DFT results

Within r²SCAN with HSE06 band edges, OsW on amorphous Al2O3 (remark: a learned potential made the glass; doubtful) is found to have a Schottky barrier Φp of 4.093 eV. Within r²SCAN+rVV10 with HSE06 band edges, the ε-GaSe(0001)/Si(111) interface is found to have a ΔEv (GaSe relative to Si) of -0.26 eV and a ΔEc (GaSe relative to Si) of 0.41 eV. When the interface of Si with GaSe is measured, the valence band offset is 0.74 eV (in size) and the conduction band offset is 0.2 eV (in size, amorphous Si on cleaved GaSe, photoemission). Within r2SCAN meta-GGA, amorphous SiO2/largely crystalline HfO2 with an oxide layer of Nb (remark: a learned potential made the glass) is found to have a ΔVT of -0.194 V, a thickness increment Δt of 3.385 angstrom and an energy per cation with respect to the bulk crystalline oxide of -0.007 eV. Within HSE06 + SOC, the InGaP (In fraction 0.125)/AlAsP (P fraction 0.75) heterojunction, (110) orientation, at the in-plane lattice constant of Al0.25Ga0.75P is found to have a ΔEc (AlAs0.25P0.75 relative to In0.125Ga0.875P) of -0.532 eV, a ΔEv (In0.125Ga0.875P relative to AlAs0.25P0.75) of 0.428 eV, a theoretical energy gap of In0.125Ga0.875P of 2.055 eV and a theoretical energy gap of AlAs0.25P0.75 of 1.951 eV.